* alpha-cristobalite SiO2 (101) surface carrying 4.9 × 10¹⁴ single silanols/cm², band of the O-H stretch of hydrogen-bonded OH bonded to Si (the higher in wavenumber of 2 such; one mode per cell) at the reacting site after the step O-SiMe3* + SiH(NMe2)3 → O-SiH(NMe2)2* + SiMe3(NMe2) (earlier: SiMe3(NMe2) binds at O-H and loses NMe2 as HNMe2), in-plane cell area of 1.6 nm²: rev-vdW-DF2 (remark: the product may have lower forms) mean length of the bonds involved in the stretch 0.990 Å